First-principles data

Formula & Case & Theory & Remark & Result \\
\hline
dissociation step *MoN(CO) → *MoN + *CO on the (110) facet of Mo & - & rev-vdW-DF2 & this method puts whole depositions too far uphill & ΔE of reaction with adsorbates at infinite separation 0.60 eV \\
clean Ge(001)-2×1 with −3.0% in-plane biaxial strain & neutral C atom on Ge's site, lateral cell area of 1.20 nm² & RPBE//r²SCAN+rVV10 & r2SCAN+rVV10 missed its lab check; includes a rearrangement of the surface & E_seg(9→2), negative = favourable -0.39 eV \\
CF3CH2CF2 + F⁺ + 2e⁻ channel in the electron ionization of gas-phase CF3CH2CF3 & parent molecule: 1,1,1,3,3,3-hexafluoropropane & PBE0-D3(BJ)//ωB97X-D3(BJ) & - & thermochemical threshold Eth(0 K) 22.62 eV \\
Ir(Me-amd)(CO) adsorbed on Ir(111) & Me-amd: N,N'-dimethylacetamidinate & rev-vdW-DF2 & - & intra-adsorbate Ir–C bond length 2.00 angstrom; intra-adsorbate C–O bond length 1.19 angstrom \\
gas-phase reaction SiMe(NMe2)3 → SiMe(NMe2)2 + NMe2 & - & a collision-limit estimate on ωB97M(2)//PBE0-D3(BJ) & not checked against measurements & log10 k∞ (s⁻¹), upper bound, 200 °C -25.1; log10 k∞ (s⁻¹), upper bound, 300 °C -17.1; log10 k∞ (s⁻¹), upper bound, 400 °C -11.5 \\
clean W(110) & trimethylaluminium adsorbed on a full inhibitor layer of (dimethylamino)trimethylsilane (bound by SiMe3(NMe2) → SiC5H14N* + ½ H2; 2.0 per nm²), less one molecule per cell,, slab cell with a surface area of 1.48 nm² & r²SCAN+rVV10 & not checked against measurements & energy change on adsorption of the intact molecule (negative if bound) -2.21 eV \\
pseudomorphic Fe overlayer on Au(100) & - & PBEsol & the same calculation in r2SCAN+rVV10 missed its lab check on wetting & incremental formation energy per atom of layer 1 vs. unstrained bulk metal (negative values indicate wetting) 1.19 eV; formation energy per atom of monolayer 2 relative to the unstrained bulk metal -0.06 eV; formation energy per atom of monolayer 3 relative to the unstrained bulk metal 0.03 eV; difference in surface energy between the 1 ML-covered and clean substrate, film atoms referenced to the bulk metal 2.29 J m-2; binding energy per atom of the first monolayer relative to free atoms (positive = bound) 4.47 eV; ΔE_bury per atom (first ML beneath one substrate layer) -0.90 eV \\
amorphous InGaZnO4 of low density (4.75 g/cm³) & Zn atom (bonded to 3 O at 1.87 to 1.95 Å), defect-free, quenched sample 4 & r²SCAN with semicore states & such values missed their lab check; a learned potential made the glass & ⁶⁷Zn quadrupole coupling constant (C_Q) 50.6 MHz \\
gas-phase reaction Ga(tBu)3 → GaH(tBu)2 + Me2C=CH2 & - & ωB97M-V//PBE0-D3(BJ) & not checked against measurements & heat of reaction at 298 K (ΔH, negative if exothermic) 74.1 kJ/mol; G(products) − G(reactants) at 298 K and 1 bar 14 kJ/mol; G(products) − G(reactants) at 500 K and 1 bar -28 kJ/mol; G(products) − G(reactants) at 700 K and 1 bar -69 kJ/mol \\
reaction AlCpCl2* → AlCl2* + (Cp)* on Al-terminated Al3Ti(110) & - & optB88-vdW//rev-vdW-DF2 & this method puts whole depositions too far uphill & ΔE of reaction with adsorbates at infinite separation 0.25 eV \\
Cl on O's site in amorphous In-Zn oxide (In:Zn = 5:1) & at an O site originally bonded to In at 2.04 Å, In at 2.07 Å, In at 2.11 Å & r²SCAN & a learned potential made the glass; not checked against measurements; one site in one model & ΔE_rxn of O vacancy filling (½Cl2 reference, charge 0 → +1, EF = EC, negative when favored) -2.37 eV; ΔE_rxn of O vacancy filling (½Cl2 reference, charge +2 → +1, EF = EC, negative when favored) -1.83 eV \\
a-InGaO (In:Ga = 3:1) & In atom (bonded to 5 O and 1 H; to 6 O without the defect; 1.97 Å from the defect) at an O vacancy holding one H (charge -1; as H on metal; the missing O was bonded to 2 In and 2 Ga; nearest metals Ga at 2.0 Å, In at 2.2 Å, In at 2.4 Å, Ga at 2.5 Å and Ga at 3.3 Å) & r²SCAN & not checked against measurements; a learned potential made the glass; it may ionize in a larger cell; metals trap two of the electrons, and in HSE06 such forms are almost never as stable as charge +1; includes a lasting rearrangement of the glass; without the cell's charged background, about 0.2 eV higher per unit of positive charge; with the core hole its sign may differ & ΔEB(In 1s, initial state) with respect to the pristine-film In average 0.16 eV; defect-induced initial-state shift in the In 1s binding energy of the same atom 0.30 eV \\